| Crystal | Space group | System | Theory | Remark | Result |
|---|---|---|---|---|---|
| Cd₃Zn₂SeTe₄ | F222, #22 | Sb atom occupying a Te lattice site (SbTe) (next to 2 Cd and 2 Zn), 1 out of 12 | r²SCAN | - | ΔE_sub 1.75 eV |
| Nb₃TiC₂Ge₂ | P3m1, #156 | - | SevenNet-l3i5 (machine-learned potential) | - | enthalpy of formation -0.64 eV per atom |
| HfZrTa₄ | F4̄3m, #216 | neutral antisite Hf on the Ta sublattice (HfTa), calculated in a cell of 24 atoms | r²SCAN | - | DOS near EF (about ±0.4 eV) 1.807 states/eV per atom |
| Ga₄SiGeSe₂ | I4̄, #82 | - | MACE-MPA-0 (machine-learned potential) | - | enthalpy of formation -0.23 eV per atom |
| TeSe₂ | C2/m, #12 | two-dimensional structure, 3-layer | GW (G₀W₀@r2SCAN) | - | theoretical bandgap 1.33 eV |
| VW | Fd3̄m, #227 | neutral antisite vanadium on the W sublattice, V-rich limit, 32-atom supercell | r²SCAN | - | E_f 0.05 eV |
| Al₄CO₄ | Cmc2₁, #36 | Au atom occupying an Al lattice site (AuAl) (site 3 of 3), 1 out of 24 | DSH | doubtful | theoretical widest band gap in the vicinity of the Fermi level 3.252 eV |
| PtTe | P4₂/mmc, #131 | (101) surface, d_slab = 3.4 Å | r²SCAN | - | WF 5.70 eV |
| SrSn₂Se₃ | Pmc2₁, #26 | (110) surface, d_slab = 11.3 Å | r²SCAN | - | electron affinity (EA) 3.22 eV |
| Li₂In₄Bi₂SeS₃ | C2, #5 | - | HSE | - | atomic volume 28.0 Å^3/atom |
| Zr₃O₂ | R3̄c, #167 | (101̄1) surface, d_slab = 6.9 Å | HSE | doubtful: it includes the strain energy of another functional's geometry | E_surf 1.76 J/m^2 |
| Ni₂SnAs | Pmmn, #59 | Ge atom occupying a Sn lattice site (GeSn), 1 out of 8 | GGA-PBEsol | - | ΔE_sub 0.17 eV |